crystal, symmetry, system, theory, ionization energy [eV]
GaO, Imm2, "(010) surface, ending in half a plane of O over Ga, from the bulk band edges", DFT (r2SCAN), 7.11
orthorhombic BaMnO2Se, Cmcm, "(1 3 1)-oriented surface, top layer MnO, then O, from the bulk band edges", hybrid DFT (HSE06), 5.44